Simulation summary

Task: estimate the r2SCAN result for a random solid solution of Al1.875Y0.125O3 (R-3c).
Answer: ⟨dNN(Al–O)⟩ 1.93 Å and ⟨dNN(Y–O)⟩ 2.21 Å

Q: What does r2SCAN+rVV10 give for a random solid solution of Ge0.867Pt0.133Te (R3m)?
A: The ⟨dNN(Ge–Te)⟩ is 2.97 Å and the ⟨dNN(Pt–Te)⟩ is 2.82 Å.

Task: estimate the r2SCAN+rVV10 result for a random solid solution of Cd0.625Zn0.375GeAs2 (I-42d).
Answer: ⟨dNN(Cd–As)⟩ 2.62 Å and ⟨dNN(Zn–As)⟩ 2.47 Å

Task: estimate the r2SCAN+rVV10 result for a random solid solution of Pb0.257Ca0.743Te (Fm-3m).
Answer: ⟨dNN(Pb–Te)⟩ 3.23 Å and ⟨dNN(Ca–Te)⟩ 3.19 Å

Q: What does r2SCAN+rVV10 give for a random solid solution of Sc2Te1.125Se1.875 (Fddd)?
A: The ⟨dNN(Sc–Te)⟩ is 2.89 Å and the ⟨dNN(Sc–Se)⟩ is 2.72 Å.

Task: estimate the r2SCAN result for a random solid solution of Y1.25Lu0.75O3 (Ia-3).
Answer: ⟨dNN(Y–O)⟩ 2.28 Å and ⟨dNN(Lu–O)⟩ 2.24 Å

Task: estimate the r2SCAN+rVV10 result for a random solid solution of HgSe0.5Te0.5 (P3221).
Answer: ⟨dNN(Hg–Se)⟩ 2.55 Å and ⟨dNN(Hg–Te)⟩ 2.70 Å

Task: estimate the r2SCAN+rVV10 result for a random alloy of Cu2ZnSi0.667Ge0.333Te4 (I-42m).
Answer: ⟨dNN(Si–Te)⟩ 2.56 Å and ⟨dNN(Ge–Te)⟩ 2.63 Å

Task: estimate the r2SCAN result for a random alloy of Cu2Cd0.75Mn0.25SiSe4 (Pmn21).
Answer: ⟨dNN(Cd–Se)⟩ 2.66 Å and ⟨dNN(Mn–Se)⟩ 2.56 Å

Task: estimate the r2SCAN+rVV10 result for a random solid solution of ZnTe0.378S0.622 (F-43m).
Answer: ⟨dNN(Zn–Te)⟩ 2.59 Å and ⟨dNN(Zn–S)⟩ 2.36 Å

Q: What does r2SCAN+U give for a random alloy of Ba3Mn1.5V0.5O8 (R-3m)?
A: The ⟨dNN(Mn–O)⟩ is 1.69 Å and the ⟨dNN(V–O)⟩ is 1.71 Å.

Task: estimate the r2SCAN result for a random solid solution of V0.75Nb0.25B2 (P6/mmm).
Answer: ⟨dNN(V–B)⟩ 2.32 Å and ⟨dNN(Nb–B)⟩ 2.36 Å

Task: estimate the r2SCAN result for a random solid solution of Zn0.933Mg0.067O (P63mc).
Answer: ⟨dNN(Zn–O)⟩ 1.97 Å and ⟨dNN(Mg–O)⟩ 1.96 Å

Q: What does r2SCAN give for a random solid solution of Ti0.25V0.75Al3 (I4/mmm)?
A: The ⟨dNN(Ti–Al)⟩ is 2.77 Å and the ⟨dNN(V–Al)⟩ is 2.75 Å.

Q: What does r2SCAN give for a random alloy of La0.625Y0.375VO4 (I41/amd)?
A: The ⟨dNN(La–O)⟩ is 2.50 Å and the ⟨dNN(Y–O)⟩ is 2.40 Å.

Q: What does r2SCAN+rVV10 give for a random solid solution of Bi4Te0.75Se2.25 (R-3m)?
A: The ⟨dNN(Bi–Te)⟩ is 3.13 Å and the ⟨dNN(Bi–Se)⟩ is 3.00 Å.

Q: What does r2SCAN+rVV10 give for a random solid solution of Cd0.875Ag0.125S (P63mc)?
A: The ⟨dNN(Cd–S)⟩ is 2.53 Å and the ⟨dNN(Ag–S)⟩ is 2.49 Å.

Task: estimate the r2SCAN result for a random solid solution of NiZn0.238Sc0.762Sb (F-43m).
Answer: ⟨dNN(Ni–Zn)⟩ 2.58 Å and ⟨dNN(Ni–Sc)⟩ 2.63 Å

Task: estimate the r2SCAN result for a random solid solution of LiNb0.25Ta0.75O3 (R3c).
Answer: ⟨dNN(Nb–O)⟩ 2.00 Å and ⟨dNN(Ta–O)⟩ 1.99 Å

Q: What does r2SCAN give for a random solid solution of Cu0.267Pd0.733RhO2 (R-3m)?
A: The ⟨dNN(Cu–O)⟩ is 1.88 Å and the ⟨dNN(Pd–O)⟩ is 1.99 Å.

Task: estimate the r2SCAN result for a random alloy of NbAs0.5P0.5 (I41md).
Answer: ⟨dNN(Nb–As)⟩ 2.61 Å and ⟨dNN(Nb–P)⟩ 2.56 Å

Task: estimate the r2SCAN+rVV10 result for a random alloy of Pb0.938Fe0.062S (Fm-3m).
Answer: ⟨dNN(Pb–S)⟩ 2.98 Å and ⟨dNN(Fe–S)⟩ 2.80 Å

Task: estimate the r2SCAN+rVV10 result for a random alloy of W0.744Hf0.256S2 (R3m) (remark: The semilocal gap was 0.11 eV narrower at other k-points than at the end members' valleys, so the gap is too wide by about that).
Answer: ⟨dNN(W–S)⟩ 2.42 Å and ⟨dNN(Hf–S)⟩ 2.52 Å

Q: What does r2SCAN give for a random solid solution of Y0.25Mg0.75B2 (P6/mmm)?
A: The ⟨dNN(Y–B)⟩ is 2.60 Å and the ⟨dNN(Mg–B)⟩ is 2.56 Å.